{"compound": "Nd₃Ni₁₃B₂", "space_group": "P6/mmm, no. 191", "method": "B3LYP", "Debye temperature [K]": 368, "experiment": "Debye temperature = 285.9 K (from data over 0.3-300 K)"}
{"compound": "Heusler Co₂FeGe", "method": "revTPSS", "net moment [μB per atom]": 1.4, "experiment": "saturation moment per atom = 1.43 μB (L2_1)"}